r2SCAN on r2SCAN+rVV10 geometries run on a-SiCN:H with 39 at.% H (modeled as Si36N22C28H54), reaction Si-H + H2S → Si-SH + H2 of one molecule with one Si-H bond, at one 1.49 Å bond picked as typical, with the attacked Si bonded to H at 1.49, N at 1.74, N at 1.75 and C at 1.88 Å, and the leaving H to 1 Si (remark: the same calculation in r2SCAN+rVV10 missed its lab check on reaction energies; the glass is a bond-switching model) finished: reaction energy (from the free gas and the empty glass, with the by-product removed to the gas, negative if favourable) = -0.14 eV